1. 4H-SiC (space group P63mc), P on Si's site next to a vacancy of Si, on the hexagonal site of Si and the quasi-cubic site of Si, net spin 1 μB at charge -2 and 0 μB at charge -3: HISS (remark: such values missed their lab check) emission linewidth at 0 K for hole capture by the -3 charge state 0.45 eV
2. ordered Hf<sub>0.5</sub>Zr<sub>0.5</sub>O<sub>2</sub> (space group Pc, #7), N substitutional on O (N<sub>O</sub>), O position, neighbour shell 2 Hf + 2 Zr averaging 2.19 Å, spin moment 1 μB at q = +4, 0 μB at q = +3: HISS (remark: it has rearranged away from the named sites; one charge is never the lowest (negative U); such values missed their lab check) full width at half maximum of the emission band at 0 K for electron capture at charge +4 0.61 eV
3. sapphire (aluminum oxide), Tc substitutional on Al (Tc<sub>Al</sub>), spin-polarized, total moment 1 μB at charge state +3 and 2 μB at charge state +2: DD-r2SCAN (remark: such values missed their lab check) full width at half maximum of the emission band at 0 K for electron capture at charge +3 0.73 eV
4. w-aluminum nitride, Ti substitutional on Al (Ti<sub>Al</sub>), spin-polarized, total moment 1 μB at charge state 0 and 2 μB at charge state -1: DD-r2SCAN (remark: such values missed their lab check) emission linewidth at 0 K for hole capture by the -1 charge state 0.62 eV
5. diamond cubic silicon (space group Fd-3m, #227), Ga–Cr complex (Ga<sub>Si</sub>–Cr<sub>i</sub>), spin-polarized, total moment 4 μB at charge state +1 and 5 μB at charge state 0: r2SCAN (remark: such values missed their lab check) full width at half maximum of the emission band at 0 K for electron capture at charge +1 0.08 eV
6. wurtzite gallium(III) nitride (space group P6<sub>3</sub>mc, #186), Fe–In complex (Fe<sub>Ga</sub>–In<sub>Ga</sub>), total magnetic moment 5 μB for q = 0 and 4 μB for q = -1, metastable configuration at q = -1: HISS (remark: such values missed their lab check) full width at half maximum of the emission band at 0 K for electron capture at charge 0 0.49 eV, emission linewidth at 0 K for hole capture by the -1 charge state 0.50 eV
7. monoclinic hafnia, Sn–H complex (Sn<sub>Hf</sub>–H<sub>i</sub>), total magnetic moment 0 μB for q = -1 and 1 μB for q = -2, metastable configuration at q = -1: HSE06 (remark: one charge is never the lowest (negative U); the pair isn't bound at some charges; the host also self-traps holes; such values missed their lab check) emission linewidth at 0 K for hole capture by the -2 charge state 0.60 eV